Calculated properties

Formula & Space group & Functional & Remark & net magnetic moment μ [μB/atom] \\
\hline
Ra2Fe3O8 & I-42m, #121 & HSE06 hybrid DFT & - & 0.08 \\
Pd3NiO4 & P2/m, #10 & r²SCAN+U+rVV10 & the magnetic order is undecided & 0.22 \\
Mo2Hf2N & Fd-3m, #227 & r2SCAN meta-GGA & - & 0.00 \\
Cr2SiO4 & Fddd & r²SCAN+U & - & 0.00 \\
strontium monoxide (SrO) & Pm-3m, #221 & r²SCANh & - & 0.00 \\
In4Mn3Zn2Bi2Te8 & Pmm2, #25 & r²SCAN+rVV10 & the magnetic order is undecided & 0.00 \\
TiNpMgO6 & P42nm, #102 & r2SCAN meta-GGA & - & 0.00 \\
Sc2IrO6 & P42/mnm & r2SCAN meta-GGA & - & 0.00 \\